The (001) surface of LaMnN2 (Pmmn) (ending in N over La) was studied in r2SCAN, where its outer atoms move out from slab middle (N) equals -0.05 Å.
tetragonal AlGaBaSe4(210) (P4/nbm) (top layer BaSe (out of BaGaAlSe2), then Se, GaAlSe (out of BaGaAlSe2) and Se) was studied in r2SCAN+rVV10, where its outer atoms move out from slab middle (Se) equals -0.01 Å and its outer atoms move out from slab middle (Ba) equals -0.50 Å.
Within r2SCAN, tetragonal AuHf(100) (P4/nmm) (top layer AuHf, then AuHf) is found to have an outer atoms move out from slab middle (Hf) of -0.15 Å and an outer atoms move out from slab middle (Au) of -0.01 Å.
Within r2SCAN, orthorhombic YPS(001) (Pnma) (top layer S, then S and Y) is found to have an outer atoms move out from slab middle (S) of 0.06 Å.
Within r2SCAN, tetragonal Ti2BaAs2O(100) (P4/mmm) (top layer a half-occupied layer of TiAs2, then BaTiO) is found to have an outer atoms move out from slab middle (As) of -0.11 Å and an outer atoms move out from slab middle (Ti) of -0.18 Å.
Within r2SCAN+U, the (010) surface of Ni2V2O7 (C2/m) (ending in Ni over 2 O) is found to have an outer atoms move out from slab middle (Ni) of -0.26 Å.
triclinic Bi3O5(010) (P-1) (top layer Bi, then Bi, O and 2 O) was studied in r2SCAN, where its outer atoms move out from slab middle (Bi) equals -0.31 Å.
The (10-11) surface of Ba3TeS2 (P-3m1) (ending in half a plane of Ba over S, Ba and Te) was studied in r2SCAN+rVV10, where its outer atoms move out from slab middle (Ba) equals -0.27 Å.
Within r2SCAN, orthorhombic TaH(110) (Cccm) (top layer a half-occupied layer of TaH2, then Ta) is found to have an outer atoms move out from slab middle (H) of 0.17 Å and an outer atoms move out from slab middle (Ta) of -0.32 Å.
Within r2SCAN, tetragonal Cu2Te2O5Cl2(100) (P-4) (top layer a half-occupied layer of O, then Cl) is found to have an outer atoms move out from slab middle (O) of 0.05 Å.
The (010) surface of Cs2Ni(NO3)4 (P-1) (ending in O (out of 3 O) over N, 2 O (out of 3 O) and O) was studied in r2SCAN+U, where its outer atoms move out from slab middle (O) equals -0.16 Å.
TiO2-B(001) (top layer O, then O and Ti2O) was studied in r2SCAN, where its outer atoms move out from slab middle (O) equals -0.01 Å.
Within r2SCAN+rVV10, the (01-11) surface of PdTe2 (P-3m1) (ending in Te over Pd) is found to have an outer atoms move out from slab middle (Te) of -0.20 Å.
tetragonal Mo4ThK4O16(100) (I41/a) (top layer O (out of MoO), then K, O, Mo (out of MoO) and 2 O) was studied in r2SCAN, where its outer atoms move out from slab middle (O) equals 0.09 Å.
Within r2SCAN, the (110) surface of CrB-type CaSi (Cmcm) (ending in Ca over Si) is found to have an outer atoms move out from slab middle (Ca) of -0.10 Å.
Within r2SCAN, monoclinic MgAg3F6(001) (P21/c) (top layer Ag, then F) is found to have an outer atoms move out from slab middle (Ag) of -0.38 Å.